Simulation summary

Formula, Symmetry, Case, Method, Remark, Result
zirconium titanium copper silicide ZrTiCu2Si4, P4mm, -, r2SCAN, -, phonon resistivity ρph perpendicular to c at room temperature 28.30 μΩ cm; c-axis electron-phonon resistivity at room temperature 41.61 μΩ cm; electron-phonon coupling constant λ 0.402; electron mean free path (EMFP) at room temperature 5.887 nm
zirconium oxide Zr2O, P-3m1, -, r2SCAN, -, phonon resistivity ρph perpendicular to c at room temperature 36.57 μΩ cm; c-axis electron-phonon resistivity at room temperature 14.29 μΩ cm; electron-phonon coupling constant λ 0.359; electron mean free path (EMFP) at room temperature 7.297 nm
tantalum tungsten nitride TaWN2, P-6, -, r2SCAN, doubtful, phonon resistivity ρph perpendicular to c at room temperature 165.0 μΩ cm; c-axis electron-phonon resistivity at room temperature 67.47 μΩ cm; electron-phonon coupling constant λ 1.473; electron mean free path (EMFP) at room temperature 1.386 nm
tungsten phosphide W2P3, P-6m2, -, r2SCAN, -, phonon resistivity ρph perpendicular to c at room temperature 27.09 μΩ cm; c-axis electron-phonon resistivity at room temperature 132.4 μΩ cm; electron-phonon coupling constant λ 0.325; electron mean free path (EMFP) at room temperature 7.268 nm
Mo2W7, P-3m1, on the lattice of Ti2W7, PBEsol, -, phonon resistivity ρph perpendicular to c at room temperature 6.007 μΩ cm; c-axis electron-phonon resistivity at room temperature 5.796 μΩ cm; electron-phonon coupling constant λ 0.299; electron mean free path (EMFP) at room temperature 15.21 nm
intermetallic Nb3In, P4/mmm, -, PBEsol, -, phonon resistivity ρph perpendicular to c at room temperature 22.33 μΩ cm; c-axis electron-phonon resistivity at room temperature 35.58 μΩ cm; electron-phonon coupling constant λ 0.358; electron mean free path (EMFP) at room temperature 6.167 nm
intermetallic Mo2RuAl, P4mm, on the lattice of Mo2RuCu, PBEsol, -, phonon resistivity ρph perpendicular to c at room temperature 37.66 μΩ cm; c-axis electron-phonon resistivity at room temperature 40.45 μΩ cm; electron-phonon coupling constant λ 0.705; electron mean free path (EMFP) at room temperature 3.166 nm
BaCu2Ga, R-3m, -, PBEsol, -, phonon resistivity ρph perpendicular to c at room temperature 17.05 μΩ cm; c-axis electron-phonon resistivity at room temperature 103.3 μΩ cm; electron-phonon coupling constant λ 0.532; electron mean free path (EMFP) at room temperature 5.933 nm
yttrium zirconium boride YZrB4, P6/mmm, 1 + 1 superlattice, PBEsol, -, phonon resistivity ρph perpendicular to c at room temperature 7.551 μΩ cm; electron-phonon coupling constant λ 0.259; electron mean free path (EMFP) at room temperature 16.33 nm
intermetallic MoNiCu2, P4mm, -, r2SCAN, -, phonon resistivity ρph perpendicular to c at room temperature 17.06 μΩ cm; c-axis electron-phonon resistivity at room temperature 31.45 μΩ cm; electron-phonon coupling constant λ 0.453; electron mean free path (EMFP) at room temperature 5.330 nm
barium rhodium germanide BaRh2Ge2, I4/mmm, -, PBEsol, -, phonon resistivity ρph perpendicular to c at room temperature 28.25 μΩ cm; c-axis electron-phonon resistivity at room temperature 11.82 μΩ cm; electron-phonon coupling constant λ 0.182; electron mean free path (EMFP) at room temperature 14.92 nm
HfZr4WN6, P3m1, -, r2SCAN, doubtful, phonon resistivity ρph perpendicular to c at room temperature 81.14 μΩ cm; c-axis electron-phonon resistivity at room temperature 125.5 μΩ cm; electron-phonon coupling constant λ 0.409; electron mean free path (EMFP) at room temperature 9.124 nm
intermetallic CaNb2Ir2, I4/mmm, -, r2SCAN, -, phonon resistivity ρph perpendicular to c at room temperature 20.05 μΩ cm; c-axis electron-phonon resistivity at room temperature 17.31 μΩ cm; electron-phonon coupling constant λ 0.234; electron mean free path (EMFP) at room temperature 10.47 nm
intermetallic CaZn4, I4/mmm, on the lattice of CaAl4, r2SCAN, -, phonon resistivity ρph perpendicular to c at room temperature 19.00 μΩ cm; c-axis electron-phonon resistivity at room temperature 24.31 μΩ cm; electron-phonon coupling constant λ 0.831; electron mean free path (EMFP) at room temperature 4.973 nm
Zr6Ge2Al, P-62m, -, r2SCAN, -, phonon resistivity ρph perpendicular to c at room temperature 168.4 μΩ cm; c-axis electron-phonon resistivity at room temperature 52.21 μΩ cm; electron-phonon coupling constant λ 0.730; electron mean free path (EMFP) at room temperature 2.209 nm
intermetallic HfZr2, I4/mmm, -, r2SCAN, -, phonon resistivity ρph perpendicular to c at room temperature 36.31 μΩ cm; c-axis electron-phonon resistivity at room temperature 49.09 μΩ cm; electron-phonon coupling constant λ 1.183; electron mean free path (EMFP) at room temperature 2.018 nm